inward diffusion of H at the Ru(10-10) surface, the most weakly bound atom of an adsorbed layer of 10.1 H atoms/nm² (7 per cell), with the others left on the surface, from its most stable site on the surface to that up to 2.15 Å deep, no tunneling
functional: BEEF-vdW + harmonic transition-state theory on rescaled rev-vdW-DF2 geometries and vibrations
remark: not checked against measurements
log10 k (k in s⁻¹) at 200 °C: 2.2
log10 k (k in s⁻¹) at 300 °C: 4.1
log10 k (k in s⁻¹) at 400 °C: 5.4

amorphous Hf2Si2O5N2, reaction Si-O + NH3 → Si-NH2 + H-O of one molecule with one Si-O bond, at one 1.59 Å bond picked as typical, with the attacked Si bonded to 4 O, and the leaving O to 1 Si and 1 Hf at an angle of 129° to the bond
functional: transition-state theory on r2SCAN+rVV10
remark: not checked against measurements; a learned potential made the glass; other bonds change too; the search is unsure in glasses with a metal; the highest of 2 saddles; includes the molecule's move from another atom, where it may react more easily; a higher saddle may lie on the way; no tunnelling or back reaction
log10(k/s⁻¹) at 400 °C, with the molecule already next to the bond: 1.9
log10(k/s⁻¹) at 900 °C, with the molecule already next to the bond: 6.9